DFT results

At the r²SCAN level, Y₄B₃C₄ [P1̄, No. 2] shows a reflectance (λ = 450 nm) of 30 %, a reflectance (λ = 550 nm) of 32 %, a reflectance (λ = 633 nm) of 32 % and a reflectance (λ = 650 nm) of 32 %. At the r2SCAN+rVV10 level, Hf4Co2Bi5 [P2/m] shows a Hf 5d electron count per atom (filled states) of 3.0, a barycentre of the filled part of the Hf 5d band referenced to the Fermi energy of -2.57 eV, a Co 3d electron count per atom (filled states) of 7.9, a barycentre of the filled part of the Co 3d band referenced to the Fermi energy of -2.26 eV, a Bi 6s electron count per atom (filled states) of 1.8 and a barycentre of the filled part of the Bi 6s band referenced to the Fermi energy of -10.92 eV. According to r2SCAN+rVV10, I-Cu2MoS4 [I-42m] has a C11 of 126 GPa, a C12 of 14.8 GPa, a C13 of 12.7 GPa, a C33 of 28.8 GPa, a C44 of 12.8 GPa and a C66 of 24.3 GPa. According to HSE, Na₂NiH₆ [Fm3̄m, No. 225] has a theoretical direct band gap of 4.89 eV and a theoretical E_g (with SOC) of 4.11 eV. According to r2SCAN+rVV10, Sr₂CaN [Immm, No. 71] has an unscreened Drude plasma energy of 2.63 eV, a minimum principal-axis bare plasma energy ħω_p,min of 2.46 eV, an energy of the lowest plasmon mode of 8.40 eV, an α_s (opaque sample) of 67 %, a visible light transmission (VLT) through a 10 nm film of 66 % and a hyperbolic bandwidth of 0.00 eV. According to r2SCAN+rVV10, Ca₂ZnSb [Amm2, No. 38] has a reflectance (λ = 450 nm) of 34 %, a reflectance (λ = 550 nm) of 46 %, a reflectance (λ = 633 nm) of 45 % and a reflectance (λ = 650 nm) of 43 %. According to r2SCAN+rVV10 shifted to the HSE06 gap, KCaPuBr₆ [P3̄1c, No. 163] has an absorption threshold for vertical transitions at α = 1 μm⁻¹ of 5.45 eV, a theoretical energy difference ΔE (absorption onset minus band gap) of 1.85 eV, an absorption threshold for vertical transitions at α = 10 μm⁻¹ of 6.15 eV, a direct absorption coefficient at 589 nm of 0.00 per μm and a η_max of an ideal 0.5 μm thick solar cell (direct transitions only) of 0.0 %. At the r²SCAN level, Li3SmY2Se6 [C2/m] shows a m_e*[010] of 0.43 m₀, an a-axis electron effective mass of 0.43 m₀ and a conduction-band effective mass normal to the (001) plane of 0.54 m₀. At the r2SCAN+rVV10 level, C₁₀H₁₀Br₂Cl₄CuN₂ [P1̄, No. 2] shows a theoretical electronic band gap of 1.26 eV. At the r²SCAN level, Rh₅Cu₂SiB₂ [P4/mbm, No. 127] shows a real permittivity ε′ at 633 nm of 1.4 and an imaginary dielectric function ε_2(633 nm) of 17. According to r²SCAN, Dy₂Al [Pnma, No. 62] has an ε_2 at 0.5 eV excluding the intraband (Drude) term of 52, an ε_2 at 0.75 eV excluding the intraband (Drude) term of 41, an ε_2 at 1 eV excluding the intraband (Drude) term of 35, an ε_2 at 1.25 eV excluding the intraband (Drude) term of 33, an ε_2 at 1.5 eV excluding the intraband (Drude) term of 24 and an ε_2 at 2 eV excluding the intraband (Drude) term of 19. According to r²SCAN, Pb₂(AsF₆)(HF₂)F₂ [P1̄, No. 2] has a band gap E_g neglecting spin-orbit coupling (r2SCAN) of 5.14 eV. At the r2SCAN+rVV10 level, KBeCl₃ [C2/m, No. 12] shows a ΔE_f of -1.99 eV/atom. According to r²SCAN, La₂Bi₇O₁₄ [P1, No. 1] has a m_h* (17° from b*) of 2.4 m₀, a hole effective mass at 10° from the a axis of 6.0 m₀ and a hole eff. mass (2° from ab-plane normal) of 40 m₀. According to r²SCAN, ScNiIrAl [F4̄3m, No. 216] has a ΔE_f of -0.85 eV/atom. At the r²SCAN level, Ta₃NbPt [P2₁/m, No. 11] shows an atomic volume of 17.4 Å³ per atom. At the r²SCAN level, LaYZn₂Ge₂ [P6₃/mmc, No. 194] shows a wavelength of the reflectance dip of 490 nm and a reflectance at the dip minimum of 42 %. According to r²SCAN, La₈RuRhPt₂ [P2/m, No. 10] has a nearest-neighbour La–Ru distance of 2.82 angstrom, a nearest-neighbour La–Rh distance of 2.88 angstrom and a nearest-neighbour La–Pt distance of 2.89 angstrom. According to r²SCAN, CsLi₇(P₂O₇)₂ [P1̄, No. 2] has a C24 of -1.5 GPa, a C25 of -2.7 GPa, a C26 of 0.9 GPa, a C34 of -5.4 GPa, a C35 of -5.7 GPa and a C36 of 4.5 GPa. At the r2SCAN+rVV10 level, Y₂SnTe [R3̄m, No. 166] shows a ρλ figure of merit along the worst transport axis of 65.8 ×10⁻¹⁶ Ω m². At the r²SCAN level, SrAuIn [P6̄m2, No. 187] shows an atomic volume of 27.7 Å³ per atom. According to r²SCAN, Ca₂Ir₃ZnGe₄ [P4̄m2, No. 115] has a plasma frequency of 4.35 eV, a Fermi velocity v_F (rms) of 4.95 ×10⁵ m/s, a ρλ of 13.8 ×10⁻¹⁶ Ω m², a ħω_p,min of 2.80 eV, a maximum Drude plasma frequency of 4.94 eV and a ρ_0λ along the best axis of 10.7 ×10⁻¹⁶ Ω m². According to r²SCAN, Sc₂RhGe₂ [C2/m, No. 12] has an ε_2 at 3 eV excluding the intraband (Drude) term of 13 and an ε_2 at 5 eV excluding the intraband (Drude) term of 10. According to r²SCAN, Y3Mg3CuGe2 [P-62m] has an yttrium 4d density of states at the Fermi energy per eV per yttrium atom of 0.40, a copper 3d density of states at the Fermi energy per eV per copper atom of 0.018, a germanium 4s density of states at the Fermi energy per eV per germanium atom of 0.002 and a germanium 4p density of states at the Fermi energy per eV per germanium atom of 0.087.